monoclinic SiSSe (C2/m) by HSE06+D3 -> volume per atom 28.3 Å3/atom
monoclinic Al2SeSCl2 (Pm) by rev-vdW-DF2 -> volume per atom 24.6 Å3/atom
tetragonal SrGa3Al (I4mm) by PBEsol -> volume per atom 21.1 Å3/atom
SrNiRuSiGe (Imm2), 1 + 1 superlattice by SevenNet-0 (machine-learned potential) -> volume per atom 18.6 Å3/atom
monoclinic ordered Hf0.5Zr0.5RuN2 (P2/m) by r2SCAN -> volume per atom 10.5 Å3/atom
orthorhombic ScTiAu2 (Pmm2), 1 + 1 superlattice by PBEsol -> volume per atom 17.5 Å3/atom
orthorhombic LaZrScSi (Amm2), 1 + 1 superlattice by r2SCAN -> volume per atom 25.0 Å3/atom
trigonal LiYbAg2SbP (P3m1), 1 + 1 superlattice by r2SCAN -> volume per atom 19.8 Å3/atom
tetragonal MnCo3Ga4 (P4/mmm) by PBEsol -> volume per atom 11.8 Å3/atom
monoclinic ordered Na2Si0.5Ge0.5O3 (Cm), 1 + 1 superlattice by r2SCAN -> volume per atom 13.2 Å3/atom
orthorhombic NiRuAl3 (Cmme), 2 + 2 superlattice by r2SCAN -> volume per atom 13.1 Å3/atom
Sc6AsPS4 (Pmmn), 2 + 2 superlattice by r2SCAN -> volume per atom 18.5 Å3/atom
monoclinic W4BC (P2/c), 1 + 1 superlattice by PBEsol -> volume per atom 12.6 Å3/atom
tetragonal ordered Sn0.5Ge0.5O2 (P-421m), 2 + 2 superlattice by HSE06 -> volume per atom 10.6 Å3/atom
tetragonal Fe2Pd4CuAg (P4/mmm), 1 + 1 superlattice by EAM (force field) -> volume per atom 14.0 Å3/atom
MgZnS2 (P3m1), 2 + 2 superlattice by r2SCAN -> volume per atom 21.1 Å3/atom
trigonal SnSeS (P-3m1), 2 + 2 superlattice by rVV10 -> volume per atom 25.3 Å3/atom
2H-niobium disulphide by r2SCAN+D3(BJ) -> volume per atom 19.2 Å3/atom
orthorhombic ordered Ba0.5Sr0.5TiO3 (Pmm2), 2 + 2 superlattice by PBEsol -> volume per atom 12.2 Å3/atom
trigonal Ti4SnSb (P-3m1), 2 + 2 superlattice by SevenNet-0 (machine-learned potential) -> volume per atom 18.5 Å3/atom
hexagonal HfZrCS (P-6m2) by HSE06 -> volume per atom 15.0 Å3/atom
V4InGaC2 (P-6m2), 3 + 3 superlattice by PBEsol -> volume per atom 12.3 Å3/atom
Al3BiTe2 (I4/mmm) by r2SCAN -> volume per atom 25.2 Å3/atom
TaNbRu2Co2Pt2 (Pmmm), 1 + 1 superlattice by PBEsol -> volume per atom 13.7 Å3/atom
rhombohedral Sc4As2BiSb (R-3m), 1 + 1 superlattice by PET-OMat-S (machine-learned potential) -> volume per atom 23.4 Å3/atom
TiNiPt2AlGa (Pmm2), 1 + 1 superlattice by PBEsol -> volume per atom 14.0 Å3/atom
monoclinic BaCaZrPbO6 (C2/m), 2 + 2 superlattice by PBEsol -> volume per atom 14.2 Å3/atom
tetragonal Be8CoIrAl2 (P-4m2), 1 + 1 superlattice by PBEsol -> volume per atom 9.1 Å3/atom
monoclinic Rb4CuAgP2 (C2/m), 1 + 1 superlattice by PET-OMAD-S (machine-learned potential) -> volume per atom 29.2 Å3/atom
cubic TiTcPdAl (F-43m) by PET-OMat-S (machine-learned potential) -> volume per atom 14.6 Å3/atom
tetragonal ordered Os4Al0.5Ga0.5 (P4/n), 2 + 2 superlattice by optPBE-vdW -> volume per atom 14.5 Å3/atom
CuAgP2N4 (P2221), 2 + 2 superlattice by PET-OMat-S+D3(BJ) (machine-learned potential) -> volume per atom 10.3 Å3/atom